Calculated properties

Compound & Symmetry & Case & Theory & Remark & Result \\
\hline
In-Ga-Zn oxide (amorphous, 1:1:2 metal atomic ratio) & - & In atom (neighbours O at 2.05, 2.05, 2.13, 2.30 and 2.61 Å; nearest metal Zn at 3.15 Å; 6.39 Å from the defect) at an O vacancy holding one H (charge 0; as H on metal; the missing O was bonded to 1 Ga and 2 Zn; nearest metals Ga at 1.8 Å, Zn at 2.1 Å, Zn at 2.7 Å, Zn at 2.8 Å and Zn at 3.7 Å) & DFT (r2SCAN) & a learned potential made the glass; it may ionize in a larger cell; this form is never the stable one in HSE06 & s-channel spin population in the atom's projector augmented-wave sphere 0.003 electrons; p-orbital spin population in the atom's PAW sphere 0.000 electrons; on-site d spin population (PAW sphere) 0.001 electrons \\
zinc-blende gallium(III) arsenide & F-43m & Cl$_\text{As}$, neutral, Cl relaxed off-center & r2SCAN + T-matrix and Boltzmann transport & this method missed its lab check; rough, as an atom is too loosely held to be harmonic & k$_L$ (300 K, defect conc. 1e17 cm⁻³) 42.3 W/(m·K); k$_L$ (300 K, defect conc. 1e18 cm⁻³) 40.3 W/(m·K); phonon contribution to the thermal conductivity at room temperature with 1 × 10¹⁹ defects per cm³ 30.4 W/(m·K); lattice contribution to the thermal conductivity at room temperature with 1 × 10²⁰ defects per cm³ 13.2 W/(m·K); lattice thermal conductivity (LTC) with 1 × 10^21 defects/cm^3 at room temperature 4.06 W/(m·K) \\
heavily doped InGaZnO$_4$ (R3m) in which 3.1×10²¹ scandium atoms per cm³ replace 25% of the zinc atoms & - & Ga/Zn layer-ordered crystal, periodic neutral dopants, pristine r2SCAN cell, no SOC & DFT (r2SCAN) & not checked against measurements & change in CBM energy due to doping, with the host atom cores as reference 0.019 eV; band-unfolding weight of the CBM state 98 %; fraction of the conduction band edge state on scandium 1.6 % \\
InGaZnO$_4$ in the amorphous phase & - & O atom (bonded to 2 In and 2 Zn; 3.13 Å from the defect) at an O vacancy holding one H (charge -1; as H on metal; the missing O was bonded to 3 In and 1 Zn; nearest metals Zn at 1.7 Å, In at 2.0 Å, In at 2.3 Å, In at 2.3 Å and Zn at 3.0 Å) & DFT (r2SCAN) & not checked against measurements; a learned potential made the glass; it may ionize in a larger cell; metals trap two of the electrons, and in HSE06 such forms are almost never as stable as charge +1; without the cell's charged background, about 0.2 eV higher per unit of positive charge; with the core hole its sign may differ & initial-state oxygen 1s core-electron binding energy minus its mean value in the film without defects -0.09 eV; initial-state O 1s core-level binding energy shift relative to the same atom in the defect-free structure -0.02 eV \\
a-Si$_3$N$_4$ with an areal density of 4.3 per nm² for NH$_2$ and 4.3 per nm² for NH & - & (dimethylamino)dimethyl(3,3,3-trifluoropropyl)silane adsorbed, 1.16 nm² supercell, gas pressure 10 Pa & transition-state theory on optB88-vdW//r2SCAN+rVV10 & not checked against measurements; one patch of a glass that a learned potential made; the slab has a lower form & log10 θ$_{mol}$,eq (fractional, non-reactive) at 250 °C -5.4 \\
dissociative (e,2e) reaction of gas-phase CClI$_3$ leading to neutral CClI$_2$ and the I⁺ ion & - & - & r2SCAN-D4//ωB97X-D3(BJ) & - & 0 K thermochemical limit for the reaction 11.74 eV \\
the gas-phase ion-pair formation e⁻ + Ru(MeCp)(NH2) → Ru(NH2)⁺ + MeCp⁻ + e⁻ & - & - & PBE0-D3(BJ)//ωB97X-D3(BJ) & not checked against measurements & 0 K thermochemical limit for the reaction 10.03 eV \\
3C-SiC (F-43m) with Al on 6.25% of the C sites (3.0×10²¹ cm⁻³) & - & periodic array of neutral dopants, at the undoped r2SCAN lattice, no spin-orbit coupling & HSE06 on r2SCAN geometries & not checked against measurements; one dopant per cell can't show mixed charge states & number of free carriers per dopant atom in the host bands 0.00 \\